Calculations on the gas-phase oxidative addition Rh(C2H4)Cp + Cl2 → Rh(C2H4)CpCl2 with CCSD(T)//ωB97X-D3(BJ) (remark: the same calculation in ωB97M-V missed its lab check on transition metals' reaction enthalpies) yield an enthalpy of reaction at 298 K of -320.6 kJ mol⁻¹.
With r2SCAN with semicore states, we obtain for an O atom (bonded to 3 Ga at 1.85 to 2.16 Å) in amorphous oxide with a metal composition of In:Ga:Zn = 1:4:1 (pristine structure from quench run 5) (remark: such values missed their lab check; a learned potential made the glass) a ¹⁷O quadrupole coupling constant (C_Q) of -6.06 MHz.